Computed values

Task: estimate the HSE result for chlorine on the oxygen site (Cl_O) in B-Nb₂O₅ (site 8f at 0.11 0.45 0.97) (remark: further charges may be stable).
Answer: transition level above valence band (+1/0) 3.50 eV and transition level below conduction band (+1/0) 0.60 eV

Task: estimate the r2SCAN+rVV10 with HSE06 band edges result for chromium on the zirconium site (Cr_Zr) in ZrKCsS₃ (C2/c) (remark: further charges may be stable).
Answer: transition level above valence band (+2/0) 0.55 eV, transition level below conduction band (+2/0) 2.45 eV, transition level above valence band (0/-1) 1.75 eV, transition level below conduction band (0/-1) 1.25 eV, transition level above valence band (-1/-2) 2.78 eV and transition level below conduction band (-1/-2) 0.22 eV

Task: estimate the DD-RSH-CAM result for strontium on the rubidium site (Sr_Rb) in RbOH·H₂O (Cmc2₁).
Answer: transition level above valence band (+1/-1) 8.63 eV and transition level below conduction band (+1/-1) 0.56 eV

Q: What does HSE give for boron on the tantalum site (B_Ta) in B-Ta₂O₅ (C2/c)?
A: The transition level above valence band (+4/+3) is 0.44 eV, the transition level below conduction band (+4/+3) is 4.27 eV, the transition level above valence band (+3/+2) is 1.14 eV, the transition level below conduction band (+3/+2) is 3.56 eV, the transition level above valence band (+2/+1) is 1.20 eV and the transition level below conduction band (+2/+1) is 3.51 eV.

Task: estimate the r2SCAN with HSE06 band edges result for magnesium on the copper site (Mg_Cu) in W₂CuYO₈ (P1̄) (remark: further charges may be stable).
Answer: transition level above valence band (+1/0) 1.83 eV and transition level below conduction band (+1/0) 0.53 eV

Task: estimate the r2SCAN+rVV10 with HSE06 band edges result for manganese on the indium site (Mn_In) in In₂AgAsS₂ (I4̄m2).
Answer: transition level above valence band (0/-1) 0.53 eV and transition level below conduction band (0/-1) 0.26 eV

Q: What does HSE give for tin on the indium site (Sn_In) in corundum-type In₂O₃?
A: The transition level above valence band (+1/0) is 2.72 eV and the transition level below conduction band (+1/0) is 0.02 eV.

Q: What does HSE give for a sulfur vacancy (V_S) in K₃Ge(OH)S₃·H₂O (P1̄) (site 2i at 0.23 0.27 0.91) (remark: further charges may be stable)?
A: The transition level above valence band (+2/0) is 1.83 eV and the transition level below conduction band (+2/0) is 2.45 eV.

Q: What does r2SCAN with HSE06 band edges give for silicon on the boron site (Si_B) in heidornite (Na₂Ca₃B₅O₁₈S₂H₂Cl) (site 8f at 0.17 0.01 0.82)?
A: The transition level above valence band (+1/-1) is 5.62 eV and the transition level below conduction band (+1/-1) is 1.89 eV.

Q: What does HSE give for S on F's site in CH10AlFN2O6P2 (Cmcm)?
A: The transition level above valence band (+3/+2) is 0.68 eV, the transition level below conduction band (+3/+2) is 6.66 eV, the transition level above valence band (+2/+1) is 1.15 eV, the transition level below conduction band (+2/+1) is 6.19 eV, the transition level above valence band (+1/0) is 2.14 eV and the transition level below conduction band (+1/0) is 5.20 eV.

Q: What does DD-RSH-CAM give for a sulfur interstitial (Sᵢ) in Y₂S₃ (Pnma)?
A: The transition level above valence band (+2/0) is 0.95 eV and the transition level below conduction band (+2/0) is 0.71 eV.

Task: estimate the HSE result for the vacancy-hydrogen pair (V_O–Hᵢ) in hafnon (HfSiO₄).
Answer: transition level above valence band (-1/-2) 6.03 eV, transition level below conduction band (-1/-2) 1.21 eV, transition level above valence band (-2/-3) 6.52 eV and transition level below conduction band (-2/-3) 0.72 eV

Task: estimate the r2SCAN+rVV10 with HSE06 band edges result for hydrogen in an interstitial position (Hᵢ) in Bi₃B₅O₁₂ (Pnma).
Answer: transition level above valence band (+1/-1) 3.10 eV and transition level below conduction band (+1/-1) 1.60 eV

Task: estimate the r2SCAN+rVV10 with HSE06 band edges result for an antimony-on-selenium antisite defect (Sb_Se) in Sb₂Se₃ (C2/m) (site 4i at 0.47 0 0.71).
Answer: transition level above valence band (0/-1) 0.00 eV and transition level below conduction band (0/-1) 0.83 eV

Task: estimate the HSE result for Ni on W's site in 2H-WS2 (P63/mmc).
Answer: transition level above valence band (0/-1) 0.66 eV, transition level below conduction band (0/-1) 0.92 eV, transition level above valence band (-1/-2) 1.35 eV and transition level below conduction band (-1/-2) 0.23 eV

Task: estimate the r2SCAN+rVV10 with HSE06 band edges result for S on Ge's site in Ag2GeTe2S (Cmc21) (remark: further charges may be stable).
Answer: transition level above valence band (-1/-2) 0.55 eV and transition level below conduction band (-1/-2) 0.13 eV